Calculated properties

H-terminated Si(100)-(2×1) (one H per dimer atom), etch step (*Si)2(*SiH)SiF + HF(g) + H2O(g) → (*Si)(*SiH)SiF2 + *SiH + H2O(g) (HF breaking the Si-Si back bond, with H2O as the proton's relay; doped with As; As in place of a subsurface Si, two bonds from the site), cell area 1.18 nm² by r²SCAN+rVV10 (remark: a state is metallic, and so sensitive to the k-mesh; for very heavy doping, and the dopant's effect is uncertain by about 0.1 eV) → ZPE correction to the reaction energy (separated reactants → separated products) 0.02 eV
Ge(111), with one H on each top Ge atom, etch step (*Ge)GeHF2 → *GeF + GeHF(g) (GeHF leaving), 1.25 nm² cell by r²SCAN+rVV10 → zero-point correction to the reaction energy to the separated products -0.10 eV